{"compound": "Mg2Zn3Se5", "space_group": "R3m", "method": "DFT-PBE", "CBM effective mass [m0]": 0.12}
{"compound": "HfZrSi2O8", "space_group": "I-4", "method": "PBEsol+U", "CBM effective mass [m0]": 6.19}
{"compound": "InAlO3", "space_group": "R32", "system": "+1.5% [1-100] uniaxial strain", "method": "DFT-PBEsol", "CBM effective mass [m0]": 0.26}
{"compound": "Cd3Zn4S4Se3", "space_group": "R3m", "method": "DFT-PBEsol", "CBM effective mass [m0]": 0.11}
{"compound": "CaHgGeSe3", "space_group": "P-6", "method": "DFT-PBE", "remark": "doubtful", "CBM effective mass [m0]": 1.54}
{"compound": "Cu2InGaO4", "space_group": "P-3m1", "method": "DFT-PBEsol", "CBM effective mass [m0]": 0.46}
{"compound": "SrGa2Se4 (strontium selenogallate)", "space_group": "Cccm", "system": "-1.2% (010) biaxial strain", "method": "DFT (LDA)", "CBM effective mass [m0]": 0.32}
{"compound": "Zn4S3Te", "space_group": "Cm", "system": "at 8 GPa", "method": "PBE+D3(BJ)", "CBM effective mass [m0]": 0.18}